Computed values

Within r2SCAN+rVV10, monoclinic Pt2SnBi3 (Pm) is found to have a unscreened plasma energy of free electrons of 4.38 eV, a least unscreened plasma energy over polarisations of 3.33 eV, a lowest plasmon of 15.63 eV, a sunlight absorbed by an opaque piece of 38 %, a daylight through a 10 nm film of 14 % and a width of hyperbolic range of 0.00 eV.

La5Se5S (C2/m) was studied in r2SCAN+rVV10, where its unscreened plasma energy of free electrons equals 3.42 eV, its least unscreened plasma energy over polarisations equals 2.74 eV, its lowest plasmon equals 1.58 eV, its width of clear window above plasmon equals 0.26 eV, its sunlight absorbed by an opaque piece equals 64 % and its daylight through a 10 nm film equals 79 %.

Within r²SCAN, Sc3RhAg2 (Cmmm) is found to have a unscreened plasma energy of free electrons of 4.76 eV, a least unscreened plasma energy over polarisations of 4.46 eV, a lowest plasmon of 11.56 eV, a plasmonic quality −ε1/ε2 at 633 nm of 0.47, a sunlight absorbed by an opaque piece of 40 % and a daylight through a 10 nm film of 53 %.

Within r²SCAN, hexagonal Y4C2SbS (P-6m2) is found to have a unscreened plasma energy of free electrons of 3.12 eV, a least unscreened plasma energy over polarisations of 0.63 eV, a lowest plasmon of 16.11 eV, a sunlight absorbed by an opaque piece of 58 %, a daylight through a 10 nm film of 43 % and a width of hyperbolic range of 0.26 eV.